formula; space group; case; functional; result
AsNbO4; #2; nanosheet, 1 layer; rVV10; ionisation energy 6.49 eV
elpasolite Cs2NaSbCl6; -; neutral vacancy on the Cl sublattice, 40-atom cell; DFT (LDA); calculated E_gap (HOMO-LUMO) 0.444 eV